According to DFT-LDA, a 3-layer stack of H-MoTe2 in AbA BcB AbA stacking (stacking written from the bottom layer up, anion sites capitalized, field D/ε0 applied normal to the layers, positive toward the top, no relaxation in the field, top vacuum referenced to bottom vacuum after subtracting the applied potential ramp) (remark: not checked against measurements) has an electrostatic potential step Δφ at -2 V/nm of -3795.5 mV, an electrostatic potential step Δφ at -1 V/nm of -1898.9 mV, an electrostatic potential step Δφ at -0.4 V/nm of -759.7 mV, an electrostatic potential step Δφ at 0 V/nm of 0.0 mV, an electrostatic potential step Δφ at 0.4 V/nm of 759.7 mV and an electrostatic potential step Δφ at 1 V/nm of 1898.9 mV.
According to rev-vdW-DF2, 3L-MoSe<sub>2</sub> with AbA/CaC/AbA stacking order (stacking written from the bottom layer up, anion sites capitalized, field D/ε0 applied normal to the layers, positive toward the top, no relaxation in the field, top vacuum referenced to bottom vacuum after subtracting the applied potential ramp) (remark: not checked against measurements) has an electrostatic potential step Δφ at -2 V/nm of -3419.8 mV, an electrostatic potential step Δφ at -1 V/nm of -1709.6 mV, an electrostatic potential step Δφ at -0.4 V/nm of -683.9 mV, an electrostatic potential step Δφ at 0 V/nm of 0.0 mV, an electrostatic potential step Δφ at 0.4 V/nm of 683.9 mV and an electrostatic potential step Δφ at 1 V/nm of 1709.6 mV.